Computed values

We ran HSE06 on SnPb2TeO4Br2 [Amm2] and found that its E_form is -1.1 eV/atom.
We ran r2SCAN on orthorhombic CuCoTiSe4 [#74] and found that its E_form is -0.7 eV/atom.